Experimentally, LiAlO2 (phase not stated) has a formation enthalpy of -284.5 kcal/mol. When LiAlO2 [I41/amd] is calculated with DFT-HSE06, the formation energy from the elements is -2.84 eV/atom. When TaTi3Pt2Al6 [#156] is calculated with PBEsol+SOC, the density of states N(E) averaged over approximately EF ± 0.4 eV is 0.809 states/eV per atom, the largest local spin magnetic moment μ_spin is 0.349 Bohr magnetons and the highest atom-resolved orbital moment mL in absolute value is 0.010 Bohr magnetons. We ran PET-OMat-S (machine-learned potential) on RuZn3Cd3 [#12] and found that its polycrystalline shear modulus in the Voigt-Reuss-Hill approximation is 38.19 GPa, its Young's modulus (Voigt–Reuss–Hill average) is 100.0 GPa, its highest Γ-point phonon frequency of the simulation cell is 216.2 1/cm, its ΔH_mix relative to RuZn6 (Fm-3m) and RuCd6 (Fm-3m) is 70.02 meV atom⁻¹, its νH is 0.310 and its aggregate compressional wave velocity VP is 4.118 km/s. We ran r²SCAN+rVV10 on the point defect Zn_Ga in BaIrGa2 [#194] (substitution level 1/16) and found that its density of states N(E) averaged over approximately EF ± 0.4 eV is 0.644 states/eV per atom. We ran r²SCAN+SOC on the (0001) surface of AgCu8 [R-3] (6.3 Å film) and found that its calculated band gap Eg is 0.00 eV. When Ba2SrMgO [#123] is calculated with MVS, the density of states N(E) averaged over approximately EF ± 0.4 eV is 0.740 states/eV per atom. When IrCo [#141] is calculated with TM, the density of states N(E) averaged over approximately EF ± 0.2 eV is 1.157 states/eV per atom, the avg. Fermi velocity vF is 3.789 10⁵ m/s, the spin polarisation of the electronic states near the Fermi level is -12.39 % and the largest local spin magnetic moment μ_spin is 1.040 Bohr magnetons. When the (110) surface of Fe4CoPd2Ni [P4mm] (3.7 Å film) is calculated with DFT-r2SCAN, the density of states N(E) averaged over approximately EF ± 0.2 eV is 0.738 states/eV per atom, the spin polarisation of the electronic states near the Fermi level is -65.73 % and the largest local spin magnetic moment μ_spin is 3.339 Bohr magnetons. When the point defect Vac_Si× in Ti2VSi2Ge [#65] (36-atom supercell, referenced to the pure elements) is calculated with PET-OMAD-S (machine-learned potential), the formation energy E_f is 2.07 eV. We ran r²SCAN+SOC on Ti2WPd3Ge3 [#38] and found that its density of states N(E) averaged over approximately EF ± 0.4 eV is 0.698 states/eV per atom. We ran PET-OMat-S (machine-learned potential) on Ta4Ir5Zn [#123] and found that its volume is 15.8 A^3/atom. We ran DFT-HSE06 on the point defect V_Bi× in Ti6InBi [#200] (32-atom simulation cell) and found that its density of states N(E) averaged over approximately EF ± 0.4 eV is 1.171 states/eV per atom. We ran DFT-PBEsol on Hf4Ni4Al2SbAs [#82] and found that its aggregate compressional wave velocity VP is 5.109 km/s, its transverse wave speed cT in a polycrystalline solid is 2.921 km/s and its θD from elastic constants is 375.7 K. When VS [#187] is calculated with optB86b-vdW, the density of states N(E) averaged over approximately EF ± 0.4 eV is 0.727 states/eV per atom. When the (11-20) surface plane of Rh3Zn2Sb [#164] (t_film = 8.7 Å) is calculated with DFT-HSE06, the calculated band gap Eg is 0.00 eV. When the (001) surface plane of YNiGeSi [#63] (t_film = 8.0 Å) is calculated with DFT-r2SCAN, the mean NN distance is 2.483 angstrom, the vertical distance between the film's topmost and bottommost nuclei is 6.350 angstrom and the shortest interatomic distance is 2.248 angstrom. When the (001) surface of Pt5Ni4 [C2/m] (22.7 Å film) is calculated with DFT-PBEsol, the density of states N(E) averaged over approximately EF ± 0.2 eV is 1.620 states/eV per atom, the spin polarisation of the electronic states near the Fermi level is -41.45 % and the largest local spin magnetic moment μ_spin is 0.724 Bohr magnetons. When the (11-20) surface plane of Cs2KI3 [#164] (t_film = 10.5 Å) is calculated with DFT-HSE06, the mean NN distance is 3.633 angstrom, the vertical distance between the film's topmost and bottommost nuclei is 8.336 angstrom and the shortest interatomic distance is 3.435 angstrom. When the point defect Zn_Mg (next to 1 Al, 4 Cu and 8 Mg) in Mg2CuAl [#99] (substitution level 1/16) is calculated with DFT-PBEsol, the density of states N(E) averaged over approximately EF ± 0.4 eV is 0.350 states/eV per atom. We ran DFT-HSE06 on a neutral Ta vacancy in Ta6GaSb [Pm-3] (32-atom cell) and found that its density of states N(E) averaged over approximately EF ± 0.4 eV is 0.674 states/eV per atom. When the (110) surface plane of CuGaGe [#216] (t_film = 6.1 Å) is calculated with DFT-PBEsol, the density of states N(E) averaged over approximately EF ± 0.2 eV is 0.505 states/eV per atom. When TiTa2Se4 [#12] is calculated with BEEF-vdW (remark: doubtful: it includes the strain energy of another functional's geometry), the formation energy from the elements is -0.81 eV/atom. We ran optPBE-vdW on the point defect V_Se× (site 1 of 4) in Ta3ReSe8 [#44] (24-atom simulation cell) and found that its density of states N(E) averaged over approximately EF ± 0.4 eV is 0.485 states/eV per atom. We ran DFT-r2SCAN on the (100) surface plane of Sc4Ru3Fe [#139] (t_film = 8.9 Å) and found that its surface energy per unit area is 1.90 J/m^2. We ran PBEsol+DMFT on K8CoCuP4 [#10] and found that its maximum long-time d-shell magnetic moment in the paramagnetic phase is 1.874 Bohr magnetons and its largest instantaneous d-shell magnetic moment is 1.992 Bohr magnetons. We ran DFT-HSE06 on Cd2SnGeAs4 [#121] and found that its density of states N(E) averaged over approximately EF ± 0.2 eV is 0.017 states/eV per atom. When the (110) surface plane of Hf3ZrRh2 [#123] (t_film = 4.6 Å) is calculated with DFT-PBEsol, the workfunction is 3.97 eV. When the point defect Mo_Te× in NbMoSe2Te2 [#187] (24-atom supercell, referenced to the pure elements) is calculated with PET-MAD-S 1.6 (machine-learned potential) (remark: doubtful: it includes the strain energy of another functional's geometry), the formation energy E_f is 3.66 eV. We ran SG4 on a neutral vanadium-on-platinum antisite (site 1 of 2) in VWPt6 [#187] (24-atom simulation cell) and found that its density of states N(E) averaged over approximately EF ± 0.4 eV is 0.885 states/eV per atom. When Y3Ag2PdSi2Ge [#38] is calculated with DFT-r2SCAN, the theoretical density is 6.675 g/cm3, the mean NN distance is 2.727 angstrom, the unit cell dimension a is 4.155 angstrom, the unit cell dimension b is 12.33 angstrom, the lattice parameter c is 6.973 angstrom and the average distance between Ag and its 12 nearest neighbours is 3.055 angstrom. We ran DFT-PBEsol on Mg2Rh2Al [#127] and found that its density of states N(E) averaged over approximately EF ± 0.4 eV is 0.280 states/eV per atom. We ran DFT (LDA) on SnGeSSe [#11] (remark: without LO-TO splitting) and found that its highest Γ-point phonon frequency is 271 1/cm.